Computed values

DFT-PBEsol gives a single Ta adatom on monolayer MoS2 (unreacted with the surface) (remark: the same calculation in r2SCAN+rVV10 missed its lab check; rests on an intact structure that is metastable against reacting with the surface) a binding energy relative to the free atom (positive = bound) of 3.67 eV.

ωB97X-D3(BJ) predicts that the formation of PtH(CH₃O)(CH₃)₂ from Pt(CH₃)₂ and CH₃OH by gas-phase oxidative addition has a q_Hirshfeld(Pt) in the first reactant of 0.17 e, a r(O-H) for the reacting bond of reactant 2 of 0.96 angstrom, a Mayer bond order of the reacting O-H bond in the second reactant of 0.98 and a Hirshfeld charge on O in the second reactant of -0.26 e.

DFT-r2SCAN gives a Ga vacancy near the interface of Al2O3 on GaN(0001) (6.1 Å into the GaN from interface 1, the Ga face, (0001), of GaN against Al2O3, at a site bonded to 4 N, Fermi level at the VBM of GaN, against α-Ga) (remark: one site in one model; not converged with the cell's size; not checked against measurements) a formation energy, charge state -3 of 11.44 eV.

r2SCAN with HSE06 band edges gives F on O's site in rhombohedral BaTiO3 in R3m (remark: a further charge may be stable; this method missed its lab check) a highest stable charge state of 1 e and a lowest stable defect charge state of 0.00 e.